Calculated properties

When Hf₆N₅ (space group C2/m) is calculated with r²SCAN, the bulk elastic modulus is 250 GPa.
When Na3Li3As2 (space group P21/m) is calculated with r²SCAN, the bulk elastic modulus is 29 GPa.
We ran r²SCAN+rVV10 on In₃AgCs₂Te₆ (space group C2/c) and found that its bulk elastic modulus is 23 GPa.
When Ba₂GeSb₄S₁₀ (space group P4₂/mbc) is calculated with r²SCAN+rVV10, the bulk elastic modulus is 26 GPa.